First-principles data

Mg_Al–O_N complex at the 180° domain wall lying in the (10-10) plane of wurtzite AlN, zigzag inversion domain boundary IDB*, charge state 0, defect at fractional coordinates (0.333, 0.667, 0) and (-0.333, 0.333, 0) of the non-polar parent cell, one defect per 185 Å² of wall by r²SCAN+rVV10 → shortest Mg bond length at the most stable site at the domain wall 1.98 Å, Bader charge of Mg at its most stable site at the domain wall 1.70 e, shortest O bond length at the most stable site at the domain wall 1.86 Å, Bader charge of O at its most stable site at the domain wall -1.78 e, shortest bond length of Mg in the energetically favored domain 1.99 Å, QTAIM (Bader) net charge of Mg in its favored domain 1.70 e